Simulation summary

cubic C10 Rb1 [Im3̄]; r2SCAN meta-GGA; C–C nearest-neighbor distance 1.42 Å; closest Rb–C contact distance 3.29 Å
MnScIrO6 [P-31c]; r2SCAN+U; closest Ir–O contact distance 1.96 Å; closest Mn–O contact distance 1.96 Å; closest Sc–O contact distance 2.07 Å
tetragonal Ca1 Mo2 O8 Sr1 [I4̄m2]; r2SCAN meta-GGA; formation energy from the elements -2.71 eV atom⁻¹
monoclinic Au1 Ba3 O1 [C2/m]; r2SCAN+rVV10; volume-normalized absorption cross section of a small nanosphere in water (400–700 nm) 39 μm²/μm³; volume-normalized absorption cross section of a small nanosphere in water (700–1350 nm) 12 μm²/μm³
orthorhombic N1 Ni1 Zr3 [Cmcm]; r2SCAN meta-GGA; unscreened free-carrier plasma energy ħω_p 3.30 eV; lowest of the three principal unscreened plasma energies 2.76 eV; first (lowest) plasmon energy 16.58 eV; localised surface plasmon Q factor (−ε1/ε2) for 633 nm light 0.20; solar absorptance αs (opaque) 45 %; visible light transmittance of a 10 nm film 30 %
tetragonal Se1 Te1 Zr2 [P4mm]; r2SCAN meta-GGA; tellurium electric field gradient (Vzz) 16.2 ×10²¹ V/m²; (Vxx − Vyy)/Vzz at the Te site 0.00; selenium electric field gradient (Vzz) 1.83 ×10²¹ V/m²; (Vxx − Vyy)/Vzz at the Se site 0.00
tetragonal Ni4 Pd3 V1 [I4/mmm]; r2SCAN meta-GGA; DOS at EF 0.80 per eV per atom
trigonal Cl9 Mg2 Mn1 Tl3 [P3̄m1]; r2SCAN+U+rVV10; E_above_hull 16 meV per atom; density 4.70 g/cc; energy of formation including the spin-orbit interaction -1.626 eV atom⁻¹